Calculated properties

Calculations on gaseous HCN with PBE0-D3(BJ) yield an electric dipole moment of 3.04 D, a HOMO energy of -10.45 eV, a calculated E_LUMO − E_HOMO of 10.36 eV, a zero-point energy, E_ZPE of 43.2 kJ/mol and a standard molar entropy S°_m(298 K) of 201 J/(mol K). Calculations on the isolated neutral Tc–Ir diatomic system (lowest electronic state located, positive if the negative end points away from Ir) with scalar-relativistic r2SCAN yield a dipole moment μ at an interatomic distance of 0.8 Å of -2.71 D, a dipole moment μ at an interatomic distance of 0.9 Å of -2.73 D, a dipole moment μ at an interatomic distance of 1 Å of -2.85 D, a dipole moment μ at an interatomic distance of 1.1 Å of -0.99 D, a dipole moment μ at an interatomic distance of 1.2 Å of -0.36 D and a dipole moment μ at an interatomic distance of 1.3 Å of -0.21 D. Calculations on gaseous Ru(C14H24OSi2)(CO)3 (C14H24OSi2 has SMILES C[Si](C)(C)C1=C2CCCC2=C([Si](C)(C)C)C1=O) (from the crystal with space group P212121, 4 formula units per primitive cell) with rev-vdW-DF2 yield a dipole moment of 4.32 D and a d_avg(Ru–C) of 2.155 angstrom. Calculations on gaseous VCl3(OEt) (name: trichloro(ethoxo)vanadium) with ωB97M-V without VV10//ωB97X-D3(BJ) yield a dipole moment of 3.44 D. Calculations on gaseous RuCl2(CO) (name: carbonyldichlororuthenium) with ωB97M-V without VV10//ωB97X-D3(BJ) yield a dipole moment of 0.07 D. Calculations on gaseous BCl2(dmp) (dmp: 3-dimethylaminopropyl) with PBE0-D3(BJ) yield a dipole moment of 6.01 D, a HOMO level of -7.58 eV, a calculated ΔE_HOMO-LUMO of 7.13 eV, an E_ZPVE of 468.0 kJ/mol, an absolute entropy at 298 K (standard state) of 407 J/(mol K) and a harmonic wavenumber of the strongest infrared band of 808 cm^-1. Calculations on gaseous NbFCl (name: chlorofluoroniobium) with ωB97M-V without VV10//ωB97X-D3(BJ) yield a dipole moment of 0.88 D. Calculations on gaseous Zn(SH) (name: (sulfanyl)zinc) with ωB97M-V without VV10//ωB97X-D3(BJ) yield a dipole moment of 1.85 D. With ωB97M-V without VV10//ωB97X-D3(BJ), we obtain for gaseous SnBr2I (name: dibromoiodotin) a dipole moment of 1.60 D. With ωB97X-D3(BJ), we obtain for gaseous MoO(CH3O)F3 a dipole moment of 3.78 D. With PBE0-D3(BJ), we obtain for gaseous [SrEt2]2 a dipole moment of 8.88 D, a HOMO level of -4.00 eV, a calculated ΔE_HOMO-LUMO of 2.66 eV, an E_ZPVE of 649.9 kJ/mol, an absolute entropy at 298 K (standard state) of 637 J/(mol K) and a harmonic wavenumber of the strongest infrared band of 3014 cm^-1. With ωB97X-D3(BJ), we obtain for gaseous MoH(O)(SiH3O)Br2 a dipole moment of 2.29 D.